Simulation summary

We ran GGA-PBE on the (110) surface plane of AlFeCo2 (P4/mmm) (thickness t = 8.1 Å) and found that its mean NN distance is 2.419 Å, its slab thickness between the outermost nuclei is 6.346 Å and its smallest interatomic separation is 2.377 Å.
When the point defect Va(O)⁰ (site 2 of 2) in lithium orthotitanate (Cmcm) (36-atom host supercell, chemical potentials taken from the elemental phases) is calculated with vdW-DF-cx (remark: doubtful: it includes the strain energy of another functional's geometry), the formation energy E_f is 6.57 eV.
When the point defect Va(Hf)⁰ in TiHfSi4 (P2_1/m) (24-atom host supercell, chemical potentials taken from the elemental phases) is calculated with WC (remark: doubtful: it includes the strain energy of another functional's geometry), the formation energy E_f is 3.31 eV.
Experiment gives In2O3 (Ia-3) an electron affinity of 4.5 eV. We ran GGA-PBE on the (0001) surface plane of corundum-type indium sesquioxide (thickness t = 4.8 Å) and found that its CBM depth below vacuum is 4.39 eV.
We ran DFT-LDA on the (100) surface plane of Zn4MgS5 (Imm2) (thickness t = 5.7 Å) and found that its ionization potential (IP) is 6.24 eV.
In the lab, BN (cubic, F-43m) shows an electron affinity of -0.3 eV. We ran r²SCAN on the (110) surface plane of boron nitride (F-43m) (thickness t = 6.4 Å) and found that its CBM depth below vacuum is 3.96 eV.
When the (010) surface plane of SnGeTe2 (Cm) (thickness t = 8.6 Å) is calculated with DFT-LDA (remark: doubtful: it includes the strain energy of another functional's geometry), the surface energy is 0.46 J m-2.
We ran GGA-PBE on the (001) surface plane of titanium mononitride (thickness t = 6.4 Å) and found that its density of states N(E) averaged over approximately EF ± 0.2 eV is 0.403 states/eV per atom.
When the point defect Ti(Zr)⁰ in TiZrN2O (Cc) (30-atom host supercell, chemical potentials taken from the elemental phases) is calculated with GGA-PBE, the formation energy E_f is 0.97 eV.
Measurements on Fe (δ, Im-3m) find a mean surface energy of 2.08 J/m² (polycrystal). When the (110) surface plane of bcc iron (thickness t = 7.9 Å) is calculated with EAM (force field), the surface energy is 1.65 J m-2.
When the (100) surface of BeCdSn2P4 (I-4) (5.7 Å film) is calculated with r²SCAN, the CBM depth below vacuum is 3.63 eV.
We ran GGA-PBEsol on the (010) surface plane of SnCaSr (Pnma) (thickness t = 7.7 Å) and found that its surface energy is 0.79 J m-2.
Experiment gives bulk CdS (P63mc) a band gap of 2.4 eV (bulk). We ran HSE on the (001) surface plane of rock salt cadmium(II) sulfide (thickness t = 16.2 Å) and found that its theoretical band-gap energy is 1.18 eV.
We ran GGA-PBEsol on ZrSnMg2O6 (I4/m) and found that its volume is 12.1 A^3/atom.
We ran DFT-LDA on the (100) surface plane of D022 titanium trialuminide (I4/mmm) (thickness t = 5.8 Å) and found that its work function Φ is 4.42 eV.
When Al2NP (P3m1) is calculated with r²SCAN+D3(BJ)-ATM, the volume is 14.8 A^3/atom.
When a 2D sheet of WSeTe (P-3m1) (N = 4 layers) is calculated with DFT-LDA, the ionization potential (IP) is 4.33 eV.
We ran GGA-PBEsol on Bi2V2O7Cl (P1) (middle pair) and found that its net spin magnetisation per cell is 2 μ_B, its highest spin moment of any atom is 0.640 μ_B and its pair interaction energy (negative = attractive) is 0.015 eV.
We ran GGA-PBEsol on the (110) surface of ScNbSi4 (F222) (6.4 Å film) and found that its surface energy is 2.22 J m-2.
When a sheet of monoclinic InSe (C2/m) (2 layers) is calculated with PBE+D3(BJ), the effective mass of electrons is 0.33 mₑ.
When the (11-20) surface plane of HfCaO2F2 (R3m) (thickness t = 5.5 Å) is calculated with HSE06@PBE, the theoretical band-gap energy is 6.13 eV.
We ran LAK on the point defect Ta(W) in delta-tungsten mononitride (1 of 18 replaced) (remark: doubtful: it includes the strain energy of another functional's geometry) and found that its energy of substitution is -2.32 eV.
When the point defect Bi(V) in VWS3Se (P3m1) (1 of 4 replaced) is calculated with DFT-LDA, the density of states N(E) averaged over approximately EF ± 0.4 eV is 0.407 states/eV per atom, the DOS spin polarization near EF is 0.49 %, the net spin magnetisation per cell is 0.127 μ_B and the highest spin moment of any atom is 0.041 μ_B.
We ran GGA-PBEsol on TaAlMgSrO6 (F-43m) (remark: doubtful: it includes the strain energy of another functional's geometry) and found that its ΔE_mix vs. Fm-3m Sr2AlTaO6 and Fm-3m Mg2AlTaO6 is 8.795 meV/atom.